Calculated properties

When Zr2HfN3 (Immm) is calculated with r2SCAN, the 5d-projected electron count per Hf site in the occupied bands is 2.3, the centre of gravity of the occupied Hf 5d states with respect to the Fermi energy is -4.84 eV, the 4d-projected electron count per Zr site in the occupied bands is 2.5, the centre of gravity of the occupied Zr 4d states with respect to the Fermi energy is -4.23 eV, the 2p-projected electron count per N site in the occupied bands is 4.1 and the centre of gravity of the occupied N 2p states with respect to the Fermi energy is -5.53 eV. When pyrochlore Hf2Eu2O7 is calculated with r2SCAN, the 5d-projected electron count per Eu site in the occupied bands is 1.1, the centre of gravity of the occupied Eu 5d states with respect to the top of the valence band is -2.95 eV, the 4f-projected electron count per Eu site in the occupied bands is 6.2, the centre of gravity of the occupied Eu 4f states with respect to the top of the valence band is -1.04 eV, the 5d-projected electron count per Hf site in the occupied bands is 1.7 and the centre of gravity of the occupied Hf 5d states with respect to the top of the valence band is -3.39 eV. We ran r2SCAN on InAu4Sc2Ca (R-3m) and found that its 3d-projected electron count per Sc site in the occupied bands is 1.9, its centre of gravity of the occupied Sc 3d states with respect to the Fermi energy is -2.34 eV, its 5d-projected electron count per Au site in the occupied bands is 9.7, its centre of gravity of the occupied Au 5d states with respect to the Fermi energy is -5.01 eV, its 5s-projected electron count per In site in the occupied bands is 1.3 and its centre of gravity of the occupied In 5s states with respect to the Fermi energy is -6.05 eV. When Pt2Pd2Ni (I4/mmm) is calculated with r2SCAN, the 3d-projected electron count per Ni site in the occupied bands is 8.6, the centre of gravity of the occupied Ni 3d states with respect to the Fermi energy is -2.32 eV, the 4d-projected electron count per Pd site in the occupied bands is 9.3, the centre of gravity of the occupied Pd 4d states with respect to the Fermi energy is -2.56 eV, the 5d-projected electron count per Pt site in the occupied bands is 9.0 and the centre of gravity of the occupied Pt 5d states with respect to the Fermi energy is -3.40 eV. When Y6InGe2Se3 (C2/m) is calculated with r2SCAN+rVV10, the 4s-projected electron count per Ge site in the occupied bands is 1.4, the centre of gravity of the occupied Ge 4s states with respect to the Fermi energy is -8.09 eV, the 4p-projected electron count per Ge site in the occupied bands is 3.2, the centre of gravity of the occupied Ge 4p states with respect to the Fermi energy is -1.68 eV, the 4p-projected electron count per Se site in the occupied bands is 4.6 and the centre of gravity of the occupied Se 4p states with respect to the Fermi energy is -4.38 eV. We ran r2SCAN+rVV10 on C10H10BrNS (P-1) and found that its 3p-projected electron count per S site in the occupied bands is 3.6, its centre of gravity of the occupied S 3p states with respect to the top of the valence band is -4.24 eV, its 4p-projected electron count per Br site in the occupied bands is 5.7 and its centre of gravity of the occupied Br 4p states with respect to the top of the valence band is -0.16 eV. When SnTlPt2 (Pmmn) is calculated with r2SCAN, the 5d-projected electron count per Pt site in the occupied bands is 9.0, the centre of gravity of the occupied Pt 5d states with respect to the Fermi energy is -3.37 eV, the 6s-projected electron count per Tl site in the occupied bands is 1.5, the centre of gravity of the occupied Tl 6s states with respect to the Fermi energy is -6.44 eV, the 6p-projected electron count per Tl site in the occupied bands is 1.8 and the centre of gravity of the occupied Tl 6p states with respect to the Fermi energy is -3.51 eV. When Y2Pd4Al3 (Cmce) is calculated with r2SCAN, the 4d-projected electron count per Y site in the occupied bands is 1.9, the centre of gravity of the occupied Y 4d states with respect to the Fermi energy is -2.61 eV, the 4d-projected electron count per Pd site in the occupied bands is 9.3, the centre of gravity of the occupied Pd 4d states with respect to the Fermi energy is -3.75 eV, the 3p-projected electron count per Al site in the occupied bands is 2.3 and the centre of gravity of the occupied Al 3p states with respect to the Fermi energy is -3.12 eV. We ran r2SCAN+rVV10 on Sc(NH3)2Cl3 (P-1) and found that its 3d-projected electron count per Sc site in the occupied bands is 1.2, its centre of gravity of the occupied Sc 3d states with respect to the top of the valence band is -1.74 eV, its 2p-projected electron count per N site in the occupied bands is 4.3, its centre of gravity of the occupied N 2p states with respect to the top of the valence band is -4.37 eV, its 1s-projected electron count per H site in the occupied bands is 0.4 and its centre of gravity of the occupied H 1s states with respect to the top of the valence band is -5.70 eV. When Na3Co(CO3)(PO4) (P21) is calculated with r2SCAN+U, the 3d-projected electron count per Co site in the occupied bands is 7.2, the centre of gravity of the occupied Co 3d states with respect to the top of the valence band is -2.32 eV, the 2p-projected electron count per C site in the occupied bands is 1.4, the centre of gravity of the occupied C 2p states with respect to the top of the valence band is -6.44 eV, the 3p-projected electron count per P site in the occupied bands is 1.1 and the centre of gravity of the occupied P 3p states with respect to the top of the valence band is -5.50 eV. We ran r2SCAN on Al2InZr2 (P4/mbm) and found that its 3p-projected electron count per Al site in the occupied bands is 2.3 and its centre of gravity of the occupied Al 3p states with respect to the Fermi energy is -3.04 eV. We ran r2SCAN on GaZn5Ag4 (P4/mmm) and found that its 4p-projected electron count per Ga site in the occupied bands is 2.8 and its centre of gravity of the occupied Ga 4p states with respect to the Fermi energy is -4.36 eV. We ran r2SCAN on CoMnScB2 (I-4m2) and found that its 3d-projected electron count per Sc site in the occupied bands is 1.9, its centre of gravity of the occupied Sc 3d states with respect to the Fermi energy is -2.77 eV, its 3d-projected electron count per Mn site in the occupied bands is 5.7, its centre of gravity of the occupied Mn 3d states with respect to the Fermi energy is -2.63 eV, its 3d-projected electron count per Co site in the occupied bands is 7.7 and its centre of gravity of the occupied Co 3d states with respect to the Fermi energy is -2.59 eV. We ran r2SCAN on VFe14Ge (Cmmm) and found that its 3d-projected electron count per V site in the occupied bands is 3.9, its centre of gravity of the occupied V 3d states with respect to the Fermi energy is -2.69 eV, its 3d-projected electron count per Fe site in the occupied bands is 6.8, its centre of gravity of the occupied Fe 3d states with respect to the Fermi energy is -2.49 eV, its 4s-projected electron count per Ge site in the occupied bands is 1.5 and its centre of gravity of the occupied Ge 4s states with respect to the Fermi energy is -10.15 eV. When FeTi2(PO4)3 (R-3c) is calculated with r2SCAN+U, the 2p-projected electron count per O site in the occupied bands is 5.0 and the centre of gravity of the occupied O 2p states with respect to the top of the valence band is -5.70 eV. When C8H14Cu2N6O5 (C2/c) is calculated with r2SCAN+rVV10, the 2p-projected electron count per N site in the occupied bands is 3.9, the centre of gravity of the occupied N 2p states with respect to the top of the valence band is -4.63 eV, the 1s-projected electron count per H site in the occupied bands is 0.6 and the centre of gravity of the occupied H 1s states with respect to the top of the valence band is -6.24 eV.